First-principles data

compound	space group	system	method	remark	result
rutile GeO2	-	nearest-neighbor Vac_O–N_O pair, charge +2, spin 1/2, about C2v symmetry, nucleus: Ge with 5 O at 1.85 to 1.87 Å and 1 N at 2.11 Å, 2.11 Å from the atom with the most spin	DFT-HSE06	-	⁷³Ge quadrupolar coupling constant 20.6 MHz; EFG asymmetry parameter η 0.89; net spin within the atom's Voronoi cell -0.006 electrons; s-orbital spin population in the atom's PAW sphere -0.002 electrons; PAW-sphere p spin population of the atom -0.006 electrons; d contribution to the site's PAW-sphere spin magnetisation -0.001 electrons
α-quartz SiO2	P3221	Al on Si's site next to Ge on Si's site, charge 0, spin 1/2, about C1 symmetry, nucleus: Ge with 4 O at 1.71 to 1.80 Å, part of the defect, 1.8 Å from the atom with the most spin	PBEsol on HSE06 geometries	HSE06, which gave the structure, may spread the hole too far	⁷³Ge quadrupolar coupling constant -19.7 MHz; net spin within the atom's Voronoi cell -0.005 electrons